When Ag5Zn6Al (Immm) is calculated with r²SCAN, the reflectivity (450 nm) is 74 %, the reflectivity (550 nm) is 75 %, the reflectivity (633 nm) is 76 % and the reflectivity (650 nm) is 76 %.

We ran r²SCAN on Hf4SnC2Sb (No. 187) and found that its reflectivity (450 nm) is 48 %, its reflectivity (550 nm) is 45 %, its reflectivity (633 nm) is 52 % and its reflectivity (650 nm) is 53 %.

When intermetallic Y4RhIr3 (No. 123) is calculated with r²SCAN, the reflectivity (450 nm) is 31 %, the reflectivity (550 nm) is 54 %, the reflectivity (633 nm) is 65 % and the reflectivity (650 nm) is 66 %.

We ran r²SCAN on intermetallic SrYZn10 (No. 47) and found that its reflectivity (450 nm) is 62 %, its reflectivity (550 nm) is 57 %, its reflectivity (633 nm) is 59 % and its reflectivity (650 nm) is 59 %.

We ran r²SCAN on WMnCoIr (Pmmm) and found that its reflectivity (450 nm) is 63 %, its reflectivity (550 nm) is 64 %, its reflectivity (633 nm) is 62 % and its reflectivity (650 nm) is 62 %.

When manganese uranium nitride (MnU2N3) (No. 71) is calculated with r²SCAN, the reflectivity (450 nm) is 35 %, the reflectivity (550 nm) is 38 %, the reflectivity (633 nm) is 37 % and the reflectivity (650 nm) is 37 %.

We ran r²SCAN on intermetallic Y2CuZn16 (No. 160) and found that its reflectivity (450 nm) is 63 %, its reflectivity (550 nm) is 55 %, its reflectivity (633 nm) is 55 % and its reflectivity (650 nm) is 56 %.

We ran r²SCAN on ZrRu3Al2 (P4/mmm) and found that its reflectivity (450 nm) is 48 %, its reflectivity (550 nm) is 41 %, its reflectivity (633 nm) is 40 % and its reflectivity (650 nm) is 39 %.